amorphous Ga0.6La0.4O1.5/GaN insulator-semiconductor interface; r2SCAN with hybrid band edges (remark: a learned potential made the glass); valence-edge offset (barrier for holes from GaN into Ga0.6La0.4O1.5): 0.86 eV
crystalline Mo3Zn/amorphous ZrO2, with 4.5 O/nm² at the interface; r2SCAN with HSE06 band edges (remark: a learned potential made the glass; doubtful); p-type SBH: 3.574 eV
crystalline AlRu/amorphous ZrO2, with 7 O/nm² at the interface; r2SCAN with HSE06 band edges (remark: a learned potential made the glass; doubtful); p-type SBH: 3.757 eV
InZr on amorphous HfO2; r2SCAN with HSE06 band edges (remark: a learned potential made the glass; doubtful); p-type SBH: 4.273 eV
amorphous Mg0.6Si0.4O1.02N0.25/GaN insulator-semiconductor interface; r2SCAN with hybrid band edges (remark: a learned potential made the glass); valence-edge offset (barrier for holes from GaN into Mg0.6Si0.4O1.02N0.25): 0.262 eV
Ir3Zn on amorphous HfSiO4; r2SCAN with HSE06 band edges (remark: a learned potential made the glass; doubtful); p-type SBH: 4.063 eV
Tc3Cu/amorphous HfO2; r2SCAN with HSE06 band edges (remark: a learned potential made the glass; doubtful); p-type SBH: 3.796 eV
largely disordered Ni3Hf/amorphous ZrO2, with 4.5 O/nm² at the interface; r2SCAN with HSE06 band edges (remark: a learned potential made the glass; doubtful); p-type SBH: 3.829 eV
amorphous Hf0.6Ho0.4O1.8/GaN insulator-semiconductor interface; r2SCAN with hybrid band edges (remark: a learned potential made the glass; 4f levels left out); valence-edge offset (barrier for holes from GaN into Hf0.6Ho0.4O1.8): 1.151 eV
crystalline W3HfN4/amorphous ZrO2; r2SCAN with HSE06 band edges (remark: a learned potential made the glass; doubtful); p-type SBH: 3.653 eV
Ta3W/amorphous ZrO2; r2SCAN with HSE06 band edges (remark: a learned potential made the glass; doubtful); p-type SBH: 3.998 eV
crystalline W3ZrN4 on amorphous HfO2; r2SCAN with HSE06 band edges (remark: a learned potential made the glass; doubtful); p-type SBH: 3.415 eV